Formula	Symmetry	Theory	Result
GeAs2O4	P2_1/c	r2SCAN	hole eff. mass (4° from c) 1.1 mₑ; hole effective mass along the b axis 2.9 mₑ; effective hole mass along a direction tilted 4° from the normal to the b–c plane 7.7 mₑ
NaPtRhO4	Imma	r2SCAN	hole mass along the a-axis 4.2 mₑ; hole eff. mass (c direction) 10 mₑ; hole effective mass along the b axis 14 mₑ
CmSeI	Pmmn	r²SCAN+rVV10	hole effective mass along the b axis 0.30 mₑ; hole mass along the a-axis 1.3 mₑ; hole eff. mass (c direction) 3.3 mₑ
CsRb2AsS4	I-42m	r²SCAN+rVV10	hole eff. mass (ab plane) 2.2 mₑ; hole eff. mass (c direction) 36 mₑ